First-principles data

Calculations on O1 Po1 Sr2 in P4/nmm with mTASK yield a harmonic average of the effective mass of holes over crystal directions of 0.819 m₀.
With r²SCAN, we obtain for Pb8SeS5Te2 in Fmm2 (remark: doubtful) a harmonic average of the effective mass of holes over crystal directions of 0.184 m₀.
With EV93, we obtain for Ga1 In1 Se3 in C2/m a harmonic average of the effective mass of holes over crystal directions of 0.973 m₀.
Calculations on Cd3 Se3 Te1 Zn1 in Cm with r²SCAN+rVV10 yield a harmonic average of the effective mass of holes over crystal directions of 0.265 m₀.
With mBJ, we obtain for Ba1 Ca1 Mo2 O8 in I-4 (remark: doubtful) a harmonic average of the effective mass of holes over crystal directions of 3.131 m₀.
With PBEsol, we obtain for GaNbO4 in I41md a harmonic average of the effective mass of holes over crystal directions of 1.927 m₀, a G_VRH of 85.96 GPa, an aggregate Young's modulus Y (VRH) of 227.2 GPa, a C11 of 404.9 GPa and a C12 of 48.42 GPa.
With PBEsol, we obtain for Br18 Mg3 Mn2 Sn1 in P-1 (remark: doubtful: it relaxed to a cell whose proportions differ from the given one's by over 8%) a harmonic average of the effective mass of holes over crystal directions of 0.613 m₀, a maximum spin magnetic moment on a single atom of 2.841 μB and a MgSnBr6–MgMnBr6 mixing energy (R-3 endmembers as reference) of 4.518 meV per atom.
Calculations on As1 K1 O6 Se1 in P312 with MS-B86bl (remark: doubtful) yield a harmonic average of the effective mass of holes over crystal directions of 4.579 m₀.
With r²SCAN, we obtain for zircon ScVO4 a harmonic average of the effective mass of holes over crystal directions of 3.632 m₀, a G_VRH of 51.97 GPa, an aggregate Young's modulus Y (VRH) of 141.0 GPa, a C11 of 279.1 GPa, a C12 of 83.73 GPa and a C13 of 109.7 GPa.
Calculations on Cu4 S5 Se1 Si2 in Cm with N12 yield a harmonic average of the effective mass of holes over crystal directions of 0.839 m₀.
Calculations on Y2NbVSe8 in I-4 with vdW-DF yield a harmonic average of the effective mass of holes over crystal directions of 0.943 m₀.
With GLLB-SC, we obtain for W2S3Te in C2/m a harmonic average of the effective mass of holes over crystal directions of 0.861 m₀.
Calculations on K3AgH4 in Imm2 with HSE06 (remark: doubtful) yield a harmonic average of the effective mass of holes over crystal directions of 1.432 m₀.
Calculations on Bi1 K4 O12 Ta3 in Im-3m with r²SCAN (remark: doubtful) yield a harmonic average of the effective mass of holes over crystal directions of 1.483 m₀.
Calculations on Ba1 Cr2 O8 Pb1 in I-4 with OFR2 yield a harmonic average of the effective mass of holes over crystal directions of 1.711 m₀ and a BaCrO4–PbCrO4 mixing energy (I41/a endmembers as reference) of 7.682 meV per atom.
With PBEsol, we obtain for Cl3 Mn1 Rb1 in P4/mbm (remark: not the ground state; doubtful) a harmonic average of the effective mass of holes over crystal directions of 0.537 m₀.
Calculations on CsRb3Pb4Br12 in Im-3m with HSE06 yield a harmonic average of the effective mass of holes over crystal directions of 0.171 m₀.
With EV93, we obtain for Al8 As1 Cd2 P5 Sb2 Se2 in Pm a harmonic average of the effective mass of holes over crystal directions of 0.346 m₀.
Calculations on Ag1 Au1 O3 in Cc with r²SCAN yield a harmonic average of the effective mass of holes over crystal directions of 2.843 m₀ and an Ag2O3–Au2O3 mixing energy (Fdd2 endmembers as reference) of -16.54 meV per atom.
Calculations on Mo2SSe2Te in Cm with rVV10 yield a harmonic average of the effective mass of holes over crystal directions of 1.153 m₀, a G_VRH of 29.03 GPa, an aggregate Young's modulus Y (VRH) of 72.11 GPa and an isotropic Poisson ratio (VRH) of 0.242.
Calculations on S7 Se3 Sn3 Zr2 in Cm with HISS (remark: doubtful) yield a harmonic average of the effective mass of holes over crystal directions of 0.724 m₀.
Calculations on Bi4 O3 S3 in Cc with MVS yield a harmonic average of the effective mass of holes over crystal directions of 1.024 m₀.
With PBEsol, we obtain for Al2 C1 S1 in I-42d (remark: doubtful) a harmonic average of the effective mass of holes over crystal directions of 0.488 m₀.
With PBEsol+SOC, we obtain for Cl2 Fr1 K1 in R-3m (remark: doubtful) a harmonic average of the effective mass of holes over crystal directions of 1.410 m₀.